1. S substituting for Mo at the coincidence interface of tetragonal MoSi2(110) with N-terminated WC-type TaN(0001), one solute atom per 0.71 nm², matched at 4:9 surface cells, rotated by 0.1°, TaN strained by 2.8% and 2.5%: RPBE (remark: not checked against measurements; an idealized interface, with no sites tried inside the TaN) impurity segregation energy at the most favourable site with respect to a substitutional lattice site in bulk MoSi2 (negative = exothermic) -4.33 eV